DFT results

* an adatom of Ni on free-standing monolayer 1T-PtS2: HSE06 hybrid DFT equilibrium charge state at midgap 1 e, highest accessible stable charge state q 1 e, most negative stable charge state -1 e
* Cr substitutional at the Se site of freestanding single-layer 2H-WSe2: HSE06 hybrid DFT equilibrium charge state at midgap 0.00 e, highest accessible stable charge state q 1 e, most negative stable charge state -1 e
* Zn on Mo's site in free-standing monolayer 2H-MoSe2: HSE06 hybrid DFT equilibrium charge state at midgap -1 e, highest accessible stable charge state q 1 e, most negative stable charge state -1 e
* O substitutional at the Bi site of freestanding single-layer BiOCl: r2SCAN+rVV10 (remark: a further charge may be stable) equilibrium charge state at midgap -1 e
* vacancy on an outer site of N in free-standing monolayer MoSi2N4: dielectric-dependent range-separated hybrid r2SCAN equilibrium charge state at midgap 0.00 e, highest accessible stable charge state q 1 e, most negative stable charge state -1 e
* Ga substitutional at the S site of freestanding single-layer 2H-WS2: HSE06 hybrid DFT equilibrium charge state at midgap 0.00 e, highest accessible stable charge state q 1 e, most negative stable charge state -1 e
* titanium interstitial embedded in the layer of an unsupported 2H-MoS2 monolayer: r2SCAN+rVV10 equilibrium charge state at midgap 0.00 e
* Ta-for-Hf substitution in a freestanding 1T-phase HfS2 monolayer: rev-vdW-DF2 equilibrium charge state at midgap 1 e
* oxygen interstitial embedded in the layer of an unsupported 2H-MoTe2 monolayer: rev-vdW-DF2 equilibrium charge state at midgap 0.00 e
* SH on P's site in free-standing monolayer phosphorene: dielectric-dependent range-separated hybrid r2SCAN equilibrium charge state at midgap 0.00 e, only stable charge state 0.00 e
* vanadium on Zr's site in free-standing monolayer 1T-ZrSe2: r2SCAN+rVV10 equilibrium charge state at midgap -1 e
* adsorbed H atom (H_ad) on free-standing monolayer 1T-ZrS2: r2SCAN+rVV10 equilibrium charge state at midgap 1 e
* complex of two neighboring same-plane S vacancies in a suspended monolayer of puckered GeS: rev-vdW-DF2 (remark: a further charge may be stable) equilibrium charge state at midgap 0.00 e
* Te-for-Se substitution in a freestanding 1T-phase HfSe2 monolayer: rev-vdW-DF2 equilibrium charge state at midgap 0.00 e
* Ga_i (within the layer) in free-standing single-layer GaSe: HSE06 hybrid DFT equilibrium charge state at midgap 1 e, highest accessible stable charge state q 1 e, most negative stable charge state -1 e
* N-for-Se substitution in a freestanding 1T-phase PtSe2 monolayer: r2SCAN+rVV10 equilibrium charge state at midgap 0.00 e
* Zn-for-Sn substitution in a freestanding 1T-phase SnSe2 monolayer: rev-vdW-DF2 equilibrium charge state at midgap 1 e
* Ta-doped Janus 2H-WSSe monolayer, Ta on the W sublattice, free-standing: HSE06 hybrid DFT equilibrium charge state at midgap -1 e, highest accessible stable charge state q 0.00 e, most negative stable charge state -1 e
* Be-for-Sn substitution in a freestanding 1T-phase SnS2 monolayer: HSE06 hybrid DFT (remark: a charge is only barely stable) equilibrium charge state at midgap 0.00 e, highest accessible stable charge state q 2 e, most negative stable charge state -2 e
* an adatom of Mg on free-standing monolayer h-BN: dielectric-dependent range-separated hybrid r2SCAN equilibrium charge state at midgap 0.00 e, highest accessible stable charge state q 1 e, most negative stable charge state 0.00 e
* Ge on Ga's site in free-standing monolayer GaTe: r2SCAN+rVV10 equilibrium charge state at midgap 1 e
* Si substitutional at the W site of freestanding single-layer WSi2N4: dielectric-dependent range-separated hybrid r2SCAN equilibrium charge state at midgap -1 e, highest accessible stable charge state q 1 e, most negative stable charge state -2 e
* C on O's site in free-standing monolayer SnO: HSE06 hybrid DFT (remark: a further charge may be stable) equilibrium charge state at midgap -1 e, highest accessible stable charge state q 2 e, most negative stable charge state -2 e
* Ti adsorbed on free-standing single-layer InSe: HSE06 hybrid DFT (remark: a charge is only barely stable) equilibrium charge state at midgap 1 e, highest accessible stable charge state q 2 e, most negative stable charge state -1 e
* vacancy of S in free-standing monolayer MoSSe (Janus 2H): rev-vdW-DF2 equilibrium charge state at midgap 0.00 e